Formula, Symmetry, Case, Theory, Remark, Result
α-Al2O3, -, "F_O-Ge_Al complex, charge 0, atom: Ge with 5 O at 1.97 to 2.34 Å and 1 F at 2.33 Å, part of the defect", r2SCAN, -, Ge Bader charge q (ground state) 1.38 e
diamond-cubic Ge, Fd-3m, "As on Ge's site next to P on Ge's site, at the measured lattice, charge 0, atom: Ge with 1 P at 2.33 Å and 3 Ge at 2.44 to 2.46 Å, 2.3 Å from the defect", r2SCAN, -, Ge Bader charge q (ground state) 0.18 e; Bader charge difference Δq of Ge (defective minus pristine crystal) 0.18 e
gaseous germanium tetrafluoride (GeF4), -, "Ge atom (bonded to 4 F), isolated molecule", r²SCAN on r²SCAN+rVV10 geometries, -, "ground-state QTAIM charge of Ge 2.69 e; Bader charge on core-ionised Ge, counting the hole's positive charge 3.09 e"
GaSb, F-43m, "Ge on Sb's site at the coherent twin boundary on (111), a rotation twin, charge -1", r2SCAN, -, "net atomic charge of Ge from Bader analysis, site nearest the fault plane -0.35 e; dNN(Ge), site closest to fault plane 2.46 angstrom; Bader charge of Ge far from the fault -0.35 e; shortest interatomic distance to Ge at a site far from the fault 2.46 angstrom"
Ir, Fm-3m, Ge_Ir at the (111) CTB, r2SCAN, -, "net atomic charge of Ge from Bader analysis, site nearest the fault plane 0.71 e; dNN(Ge), site closest to fault plane 2.722 angstrom; Bader charge of Ge far from the fault 0.72 e; shortest interatomic distance to Ge at a site far from the fault 2.715 angstrom; relaxation volume Ω_rel in the bulk-like region distant from the fault 0.2 Å³"
excess Ge atom in non-crystalline WN, -, "relaxed from the largest voids, mean over sites", r2SCAN, a learned potential made the glass, QTAIM charge of Ge at the saddle point of the hop with the smallest migration barrier 0.54 e; QTAIM atomic volume of Ge at the saddle point of the hop with the smallest migration barrier 14.2 Å³; on-site magnetic moment of germanium at the saddle point of the lowest-activation-energy hop 0.0 Bohr magnetons; nearest-neighbor distance of Ge at the saddle point of the lowest-barrier hop 2.01 angstrom
InP, F-43m, "Ge on P's site at the coherent twin boundary on (111), a rotation twin, charge -1", r²SCAN (VASP), -, "net atomic charge of Ge from Bader analysis, site nearest the fault plane -0.5 e; d_min(Ge–In) at the site closest to the fault plane 2.563 angstrom; Ge off-site displacement (site nearest the fault plane) 0.00 angstrom; Bader charge of Ge far from the fault -0.5 e; smallest germanium–indium separation well away from the fault 2.563 angstrom; distance of the Ge atom from its ideal site in the bulk-like region far from the fault 0.00 angstrom"
SiC, P6_3mc, "germanium occupying the silicon site at a single Shockley fault with (3,1) stacking on the (0001) plane, 4H polytype, Zhdanov numbers counted towards the Si face, charge 0", r²SCAN (VASP), -, "net atomic charge of Ge from Bader analysis, site nearest the fault plane 1.5 e; d_min(Ge–C) at the site closest to the fault plane 1.953 angstrom; Ge off-site displacement (site nearest the fault plane) 0.00 angstrom; Bader charge of Ge far from the fault 1.5 e; smallest germanium–carbon separation well away from the fault 1.955 angstrom; distance of the Ge atom from its ideal site in the bulk-like region far from the fault 0.00 angstrom"
tetragonal GeO2, -, "point defect V_O, charge 0", r2SCAN, the vacancy's electrons may be shared out unevenly, mean QTAIM charge q(Ge) of 2 atoms 1.8 Å from the centre of the defect 2.00 e; Bader atomic charge at a single Ge site (distance to defect centre: 2.1 Å) 2.44 e; Bader atomic charge at a single O site (distance to defect centre: 2.5 Å) -1.28 e; mean QTAIM charge q(O) of 4 atoms 2.6 Å from the centre of the defect -1.28 e; mean QTAIM charge q(O) of 4 atoms 2.7 Å from the centre of the defect -1.28 e; mean QTAIM charge q(O) of 2 atoms 2.9 Å from the centre of the defect -1.28 e
AlN, P6_3mc, "germanium on an aluminum site at an I2-type (0001) stacking fault, charge +1", r2SCAN, -, "net atomic charge of Ge from Bader analysis, site nearest the fault plane 2.04 e; dNN(Ge), site closest to fault plane 1.878 angstrom; Bader charge of Ge far from the fault 2.08 e; shortest interatomic distance to Ge at a site far from the fault 1.874 angstrom"
MoSi2, I4/mmm, "Mo-site Ge at a (110) planar stacking fault (SF), with a shift of 1/4[1-11]", r2SCAN, -, "net atomic charge of Ge from Bader analysis, site nearest the fault plane -0.11 e; dNN(Ge), site closest to fault plane 2.494 angstrom; Bader charge of Ge far from the fault -0.04 e; shortest interatomic distance to Ge at a site far from the fault 2.684 angstrom; relaxation volume Ω_rel in the bulk-like region distant from the fault 7.4 Å³"
bixbyite In2O3, Ia-3, "Ge_In-F_i complex, charge 0, on the In site with 6 O at 2.18 Å, atom: Ge with 6 O at 1.84 to 1.98 Å, part of the defect", r2SCAN, -, Ge Bader charge q (ground state) 2.46 e